## Li2ScTa in Pmm2, +0.75% uniaxial strain along [100]
PET-MAD-S 1.6 (machine-learned potential) results
strain energy: 0.382 meV atom⁻¹
tension-positive uniaxial stress: 0.866 GPa

## LaYN2 in P4/mmm
AM05 results
V/N: 16.5 Å^3/atom